Computed values

| compound | symmetry | system | method | remark | surface energy σ [J m⁻²] |
|---|---|---|---|---|---|
| ScMo3N6 | P6322 | (11-24) surface | r2SCAN meta-GGA | - | 1.08 |
| half-Heusler ZrNiSb | - | (110) surface, treated as non-magnetic | r2SCAN meta-GGA | - | 1.11 |
| Mg22SnTe24 | Pmm2 | (001) surface | r2SCAN meta-GGA | - | 0.49 |
| SrCa2Cu2ZnSi3 | Cmcm | (112) surface | DFT-LDA | - | 1.08 |
| Pd3Se4 | Fd-3m | (111) surface | r2SCAN meta-GGA | - | 0.51 |
| Be2PN3 | Cc | (13-3) surface | r2SCAN meta-GGA | may be polar | 2.50 |
| Mg2Ni3Pt | Cmcm | (010) surface | r2SCAN meta-GGA | - | 1.61 |
| Se4N4 | C2/c | (22-1) surface | r²SCAN+rVV10 | - | 0.21 |